First-principles data

Calculations on C14H4N2O8Zn2 (P42/mnm) with HSE06 yield a calculated energy gap of 4.02 eV. Calculations on Na3PO4·3H2O (R3) with r2SCAN shifted to the HSE06 gap yield a direct absorption edge (α = 1 μm⁻¹) of 7.75 eV, a calculated E_onset − Eg of 1.15 eV, a direct absorption edge (α = 10 μm⁻¹) of 8.20 eV, an absorption coefficient at 589 nm from direct transitions of 0.00 per μm and a maximum theoretical PV efficiency for a 0.5-micrometer-thick absorber (direct absorption only) of 0.0 %. With r²SCAN, we obtain for SrPd2Al9 (P6/mmm, no. 191) a magnitude of e²qQ/h at the Pd site of 53.9 MHz and a highest Pd NQR frequency of 16.2 MHz. With r2SCAN+rVV10, we obtain for SrCaBi2 (P4/mmm, no. 123) a spectral width of the hyperbolic regime of 1.77 eV and an avg. Im ε_inter for λ from 800 to 2500 nm of 1.8. With r²SCAN, we obtain for Pd8Te (I4/mmm, no. 139) a color coordinate L* of 86, a redness (a*) of 0.00, a CIE b* of 6 and a CIELAB chroma C* of 6. Calculations on BiAtCl2 (C2/m, no. 12) with r2SCAN+rVV10 yield a calculated energy gap of 2.55 eV. With r2SCAN+rVV10 shifted to the HSE06 gap, we obtain for zircosulfate (Zr(SO4)2·4H2O) a refractive index extrapolated to infinite wavelength of 1.66, a high-frequency dielectric constant of 2.76, a refractive index at 589 nm of 1.68, an optical birefringence (λ → ∞) of 0.046, a birefringence at a wavelength of 589 nm of 0.049 and an Abbe value of 62. In experiments on Zr(SO4)2·4H2O (Fddd), the refractive index is 1.646 (zircosulfate, orthorhombic, at 589 nm). With r²SCAN, we obtain for Mg2RhGa3 (C2/c) a color coordinate L* of 81, a redness (a*) of 1, a CIE b* of -1 and a CIELAB chroma C* of 1. With r²SCAN, we obtain for spinel CuHf2S4 a G of 37.1 GPa, an elastic modulus of 98.8 GPa, a negative ratio of transverse to axial strain of 0.33, a ρ_calc of 6.63 g/cc, a modulus of hydrostatic compression of 98.6 GPa and a universal elastic anisotropy index of 0.04. With r²SCAN, we obtain for YTa2Pd9 (P4/mmm, no. 123) a 4d-projected local density of states at the Fermi level per eV per yttrium atom of 0.16, a 5d-projected local density of states at the Fermi level per eV per tantalum atom of 2.75 and a 4d-projected local density of states at the Fermi level per eV per palladium atom of 0.27. With r²SCAN, we obtain for Y2Pd4Pt2B (I4/mmm, no. 139) an electronic density of states N(EF) with SO coupling of 0.49 per eV per atom. Calculations on YMg2Rh (Cmcm, no. 63) with r²SCAN yield a 4d-projected local density of states at the Fermi level per eV per yttrium atom of 0.96 and a 4d-projected local density of states at the Fermi level per eV per rhodium atom of 0.42.